Computed values

The Ge_Si–N_O pair in low quartz (silicon dioxide) (charge +1, spin 1, about C1 symmetry, nucleus: O with 2 Si at 1.58 to 1.64 Å, 2.6 Å from the atom with the most spin) was studied in HSE06, where its PAW-sphere p spin population of the atom equals 0.058 electrons.
The v_Hf–v_O pair in monoclinic hafnia (charge -1, spin 1/2, on the O site with 3 Hf at a mean 2.08 Å, about C1 symmetry, nucleus: O with 2 Hf at 2.12 to 2.19 Å, with the most spin) was studied in HSE06 (remark: this charge is never the stable one), where its PAW-sphere p spin population of the atom equals 0.701 electrons.
The point defect In_Al in α-aluminum oxide (charge -1, spin 1/2, about C3 symmetry, nucleus: O with 4 Al at 1.85 to 1.99 Å, 3.15 Å from the atom with the most spin, mean of 3 alike) was studied in HSE06 (remark: this charge is never the stable one), where its PAW-sphere p spin population of the atom equals 0.001 electrons.